Computed values

Compound & Space group & Method & Basal-plane hole effective mass [m0] & c-axis hole effective mass [m0] \\
\hline
Lu3(SeO3)4F & P63 & DFT-r2SCAN & 12 & 4.6 \\